r²SCAN+rVV10 on rescaled r²SCAN geometries gives the bound B–vacancy pair, with the vacancy on the V site, in V2AlC (vanadium aluminum carbide) (P63/mmc) (boron with 3 C in its first coordination shell) (remark: not checked against measurements) a binding energy E_b between the vacancy and the B interstitial (zero-point vibrations omitted, positive if binding is favourable) of 1.88 eV and an energy released when the vacancy captures an interstitial B atom (positive if exothermic, with r²SCAN zero-point correction) of 1.86 eV.